bare Ru(0001), C atom (bonded to 4 C; C-C 1.52 to 1.54 Å) of intact adsorbed 2,2,6,6-tetramethyl-3,5-heptanedione (enol), coverage 0.63 per nm² by r2SCAN ΔSCF on r2SCAN+rVV10 geometries (remark: its lab check passed, but had no case like this) => core-level C 1s binding energy (from the Fermi level, calibrated to one measured line) 285.24 eV
uncovered (110) face of molybdenum, C atom (bonded to H and 2 C, and to 2 Mo of the surface; C-C 1.48 to 1.52 Å, C-surface Mo 2.24 to 2.61 Å) of intact adsorbed CoCp2, coverage = 0.89/nm2 by RPBE ΔSCF on r2SCAN+rVV10 geometries (remark: its lab check passed, but had no case like this; partly dissociated, with a bond stretched by over 18%) => core-level C 1s binding energy (from the Fermi level, calibrated to one measured line) 284.11 eV
hydroxyl-covered (0001) face of alpha-Al2O3 bearing 15.3 bridged OH groups per square nanometre, C atom (in C4H10AlO2; bonded to H, O and 2 C) of the adsorbed product of the step O-AlMe(OiPr)* + H2O2 → O-Al(OMe)(OiPr)* + H2O (earlier: AlMe2(OiPr) monomer binds at O-H and loses Me as CH4), coverage = 0.73/nm2 by r2SCAN ΔSCF on r2SCAN+rVV10 geometries (remark: its lab check passed, but had no case like this; the product may have lower forms) => core-level C 1s binding energy (from the vacuum level of the adsorbate-free surface, calibrated to one measured line) 290.09 eV
clean (010) face of orthorhombic NiSi (Pnma, shortest axis b), C atom (bonded to O and Co, and to Ni of the surface; one of 2 alike) of intact adsorbed dicobalt hexacarbonyl tert-butylacetylene, coverage = 0.44/nm2 by RPBE ΔSCF on r2SCAN+rVV10 geometries (remark: its lab check passed, but had no case like this; the thin slab distorts; the surface is metastable, as it has a lower form; partly dissociated, with a bond stretched by over 18%; a bond of the surface opens) => core-level C 1s binding energy (from the Fermi level, calibrated to one measured line) 285.58 eV
fluorinated wurtzite ZnO(0001), with 5.6 bridging F per nm², C atom (in C2H3O2; bonded to 2 O and C) of reacted acetic acid (split into C2H3O2 (on Zn) and H (on F)), coverage 0.92 per nm² by HSE06 ΔSCF on r2SCAN+rVV10 geometries (remark: its lab check passed, but had no case like this; the slab has an unscreened polarization field; the slab's own field lowers the top's lines by roughly 0.2 eV against the substrate's; other products may be lower; less sure, as electrons probably drifted into a level that the hole pulls down) => core-level C 1s binding energy (from the vacuum level of the adsorbate-free surface, calibrated to one measured line) 294.24 eV
clean anatase TiO2(101), C atom (bonded to O and Co; one of 2 alike) of intact adsorbed CoCp(CO)2, coverage = 0.86/nm2 by PBEsol ΔSCF on r2SCAN+rVV10 geometries (remark: its lab check passed, but had no case like this; less sure, as electrons probably drifted into a level that the hole pulls down) => core-level C 1s binding energy (from the vacuum level of the adsorbate-free surface, calibrated to one measured line) 292.68 eV
hydroxylated (-111) face of monoclinic-phase HfO2 bearing 2.3 terminal and 2.3 bridging OH groups per square nanometer, C atom (in C4H12N2Zr; bonded to 3 H and N; one of 4 alike) of the adsorbed product of the step O-H* + O-Zr(NMe2)3* → (O)2Zr(NMe2)2* + HNMe2 (earlier: Zr(NMe2)4 binds at O-H and loses NMe2 as HNMe2), coverage = 0.76/nm2 by HSE06 ΔSCF on r2SCAN+rVV10 geometries (remark: its lab check passed, but had no case like this; the product may have lower forms) => core-level C 1s binding energy (from the vacuum level of the adsorbate-free surface, calibrated to one measured line) 290.52 eV
uncovered (111) face of platinum, C atom (bonded to O and 2 C, and to Pt of the surface; C-O 1.34 Å, C-C 1.43 to 1.53 Å, C-surface Pt 2.24 Å) of intact adsorbed hexafluoroacetylacetone (enol), coverage = 0.94/nm2 by PBEsol ΔSCF on r2SCAN+rVV10 geometries (remark: its lab check passed, but had no case like this) => core-level C 1s binding energy (from the Fermi level, calibrated to one measured line) 286.02 eV
bare Cu2O(111), C atom (in C5H8N2; bonded to H, C and N; one of 2 alike) of reacted 1,3-dimethylimidazol-2-ylidene (turned into C5H8N2O (with O from the slab, with no bond to the surface)), coverage 0.81 per nm² by r2SCAN ΔSCF on r2SCAN+rVV10 geometries (remark: its lab check passed, but had no case like this; another termination may be more stable; the surface is metastable, as it has a lower form; includes a rearrangement of the slab; other products may be lower; less sure, as electrons probably drifted into a level that the hole pulls down) => core-level C 1s binding energy (from the vacuum level of the adsorbate-free surface, calibrated to one measured line) 291.36 eV
adsorbate-free (111) surface of CoSi2 with Si/Co/Si as its top three atomic layers, C atom (bonded to H and 2 C; one of 3 alike) of intact adsorbed NiCp2, coverage = 0.91/nm2 by r2SCAN ΔSCF on r2SCAN+rVV10 geometries (remark: its lab check passed, but had no case like this; partly dissociated, with a bond stretched by over 18%) => core-level C 1s binding energy (from the Fermi level, calibrated to one measured line) 283.76 eV
dimerized Si(100) (2×1) with a monolayer of F, one on each dimer atom, C atom (in C2H4; bonded to 2 H and C, and to Si of the surface; one of 2 alike) of reacted C2H4 (inserted into a surface Si-Si bond), coverage = 0.85/nm2 by HSE06 ΔSCF on r2SCAN+rVV10 geometries (remark: other products may be lower) => core-level C 1s binding energy (from the vacuum level of the adsorbate-free surface, calibrated to one measured line) 290.52 eV
α-cristobalite SiO2(101) with 4.9 single silanols per nm², C atom (in C9H17N2O3Zr; bonded to H, 2 C and Zr; C-C 1.42 to 1.49 Å, C-Zr 2.43 Å; one of 2 alike) of the adsorbed product of the step O-Zr(C5H5)(NMe2)2* + O3 → O-Zr(NMe2)2(C5H5O3)* (earlier: ZrCp(NMe2)3 binds at O-H and loses NMe2 as HNMe2), coverage 0.61 per nm² by PBEsol ΔSCF on r2SCAN+rVV10 geometries (remark: its lab check passed, but had no case like this; the product may have lower forms) => core-level C 1s binding energy (from the vacuum level of the adsorbate-free surface, calibrated to one measured line) 289.94 eV